We ran PBEsol+DMFT on monoclinic Hf1 Si6 Ta1 Ti1 in P2, monoclinic and found that its maximum dynamically screened moment of a d shell in the paramagnetic state is 0.041 Bohr magnetons, its maximum instantaneous local moment of a d shell is 1.622 Bohr magnetons and its quasiparticle mass renormalisation is 1.039.